- Bi$_2$O$_6$Pb in P$\bar{3}$1m: HLE17 harmonic mean of the directional hole effective masses 0.706 m0
- CdB2O4 in I4/m, -2.4% uniaxial strain along [001]: DFT-LDA harmonic mean of the directional hole effective masses 1.408 m0, E$_{strain}$ 7.536 meV per atom, stress along the uniaxial loading direction (positive for tension) -10.70 GPa
- CuFSeSr in P4/nmm, ε$_{biax}$ = -1.5% in the (001) plane: DFT-LDA harmonic mean of the directional hole effective masses 0.565 m0
- C$_2$H$_6$Hg$_2$O$_6$S$_2$ in C2/c, at a pressure of 4.5 GPa: DFT-LDA (remark: doubtful) harmonic mean of the directional hole effective masses 1.309 m0
- Cu2ZnSiS4 in Pmn21, +4.5% uniaxial strain along [010], other dimensions held: r2SCAN meta-GGA harmonic mean of the directional hole effective masses 0.908 m0, E$_{strain}$ 13.88 meV per atom, stress along the uniaxial loading direction (positive for tension) 5.486 GPa
- oxammite (C$_2$H$_{10}$N$_2$O$_5$): r2SCAN+D3(BJ) (remark: doubtful) harmonic mean of the directional hole effective masses 4.614 m0
- CsRbTeSe in P3m1: r2SCAN meta-GGA harmonic mean of the directional hole effective masses 1.839 m0
- Cu$_2$S$_2$SeSi in Imm2: DFT (PBEsol) (remark: doubtful: the gap is so narrow that the bands may be inverted) harmonic mean of the directional hole effective masses 0.245 m0